[r2SCAN+rVV10] C12H23NO6 [P1, no. 1]: electron band mass = 32.00 m_e
[r2SCAN+U] LaAcCr2O8 (lanthanum actinium chromium oxide) [I-4m2, no. 119]: electron band mass = 3.50 m_e
[r2SCAN+rVV10] C12H22BN [P21, no. 4]: electron band mass = 2.60 m_e
[r2SCAN] ScNbCo2Bi2 intermetallic [Pmn21, no. 31]: electron band mass = 1.50 m_e
[r2SCAN] Li3Mg2OsO6 [C2/m]: electron band mass = 5.00 m_e
[r2SCAN] RbNaHfF6 (rubidium sodium hafnium fluoride) [P-31c, no. 163]: electron band mass = 0.62 m_e
[r2SCAN+rVV10] C7H6AgF3N2O2 [P-1, no. 2]: electron band mass = 4.90 m_e
[r2SCAN+rVV10] Ba2ZnS3 (barium zinc sulfide) [Pnma, no. 62]: electron band mass = 0.49 m_e
[r2SCAN+rVV10] ZnSb4N6H18S7 [P-1, no. 2]: electron band mass = 0.81 m_e
[r2SCAN] Sr2CN2Br2 [C2/m, no. 12]: electron band mass = 0.44 m_e
[r2SCAN+U] K2FeGeO4 [I-4]: electron band mass = 0.45 m_e
[r2SCAN] Ca3C3Br2 [Cmcm, no. 63]: electron band mass = 0.64 m_e
[r2SCAN] CdP4O11 [P-1, no. 2]: electron band mass = 0.56 m_e
[r2SCAN+rVV10] PbLi2GeBr6 [R3, no. 146]: electron band mass = 1.20 m_e
[r2SCAN] LaPtSbO6 [P312]: electron band mass = 3.40 m_e
[r2SCAN+rVV10] K3Dy2TmSe6 (potassium dysprosium thulium selenide) [C2/m, no. 12]: electron band mass = 0.51 m_e
[r2SCAN] Cu3(AsO4)2 [P-1]: electron band mass = 3.60 m_e
[r2SCAN] Ba3CuTa2O9 (barium copper tantalum oxide) [C2/m, no. 12]: electron band mass = 5.00 m_e
[r2SCAN+rVV10] sulvanite-type copper vanadium telluride: electron band mass = 2.10 m_e
[r2SCAN] Sr3P14 [P21/c]: electron band mass = 1.10 m_e
[r2SCAN] Cu2NpSb2O4Se2 [C2/m]: electron band mass = 4.90 m_e
[r2SCAN+rVV10] PbPaUS6 (lead protactinium uranium sulfide) [P-31c, no. 163]: electron band mass = 30.00 m_e
[r2SCAN] KCuPO4 (potassium copper phosphate) [Cmce, no. 64]: electron band mass = 12.00 m_e
[r2SCAN+U] Ba3MnHf2O9 (barium manganese hafnium oxide) [P-3m1, no. 164]: electron band mass = 2.50 m_e